Simulation summary

Formula, System, Theory, Remark, "ε(+2/+1) − E_VBM, a-In3GaZn2O8 [eV]", "ε(+2/0) − E_VBM, a-In3GaZn2O8 [eV]"
a-HfO2/a-In3GaZn2O8 interface with a nearby oxygen vacancy, 2.9 angstroms inside the In3GaZn2O8 (amorphous) from interface 1, hybrid DFT (HSE06), one site in one model; one charge is only metastable; the glass itself may hold the carrier; includes a wider rearrangement of the stack; a lower structure may be missing; this method missed its lab check, 2.88, 2.60